compound	symmetry	system	theory	remark	result
(010)-oriented TaAuBe surface	Cmcm	-	r2SCAN meta-GGA	-	adsorption energy of H by r2SCAN -0.38 eV
(110)-oriented TiCu<sub>2</sub>P surface	I4<sub>1</sub>/amd	-	r2SCAN meta-GGA	-	surface energy 1.5 J/m2
YB5O9	P21/c	-	r2SCAN meta-GGA	-	energy of formation -2.8 eV/atom
zircon-type lutetium vanadate	-	-	r2SCAN meta-GGA	-	energy of formation -3.3 eV/atom
Al<sub>15</sub>Sn<sub>8</sub>MoO<sub>32</sub>	P1	-	HSE06 hybrid DFT	-	calculated band gap 1.6 eV
Mn3FeSi4	R3	-	r2SCAN meta-GGA	-	mean energy of a set of vacancies 1.37 eV
SrY2O4	Pnma	-	DD-r2SCANH with spin-orbit coupling	-	excess of the least direct gap over the band gap by DD-r2SCANH 0.00 eV
Ce4SnSb2	I-42d	-	r2SCAN+rVV10	-	largest atomic moment 1.22 μB; magnetisation 0.32 T; size of the spin polarisation at Fermi level 98 %; lead of parallel spins over the best other order 27 meV per magnetic atom
ordered ZnTe<sub>0.8</sub>Se<sub>0.2</sub>	P3m1	As<sub>Se</sub> center	r2SCAN+rVV10, against HSE06's band edges	-	defect's donor level, below the conduction-band bottom 1.38 eV; defect's acceptor level, above the valence-band top 0.13 eV; defect's deepest level, from the nearer band edge 0.13 eV
(211)-oriented Nb<sub>4</sub>CuSi surface	P4/mcc	-	r2SCAN meta-GGA	-	surface energy 2.4 J/m2
Sc<sub>4</sub>ZrO	C2/m	-	r2SCAN+rVV10	-	shear modulus 38 GPa; Young's modulus 99 GPa
UNiGe	Pnma	(101) surface	r2SCAN meta-GGA	on (101), with the saddle 0.84 eV below the gas	barrier to splitting gaseous H2O in r2SCAN 0.00 eV